DFT results

Hf3TiCr2Si4 [Amm2], +2% uniaxial strain along [100]
functional: hybrid DFT (HSE06)
calculated band gap: 0.00 eV

tetragonal intermetallic ZrIr2Au [No. 123]
functional: DFT-PBEsol
calculated band gap: 0.00 eV

orthorhombic lutetium selenide (LuSe5) [No. 63], 4.5 GPa
functional: TPSS
calculated band gap: 0.00 eV

monoclinic magnesium cadmium zinc sulfide (MgCd3Zn6S10) [No. 6]
functional: revPBE0
calculated band gap: 3.48 eV